Calculated properties

Crystal	Space group	Case	Functional	Remark	Volume per atom [Å3/atom]
Mg3Cu2O4Cl2	I4/mmm	-	LDA	doubtful: it relaxed to a cell whose proportions differ from the given one's by over 8%	12
Ca4NSbBr2	I-4m2, No. 119	at 2 GPa	PBEsol	-	25
NbZrGe2Si8	Amm2, No. 38	-	MACE-MPA-0 (machine-learned potential)	-	17
In3PAsSb	Cm, No. 8	uniaxially strained by -1.5% along [100]	r2SCAN	-	29
PdPBr	P212121	-1% biaxial strain in the (100) plane	PBE	-	22
ordered Zr0.25Ti0.75O2	C222, No. 21	uniaxially strained by +0.5% along [010]	PBE	-	12
In3Cu5O4	C2, No. 5	-	MACE-MPA-0 (machine-learned potential)	-	16
ordered InAs0.5P0.5	P-4m2, No. 115	-	PBE	-	28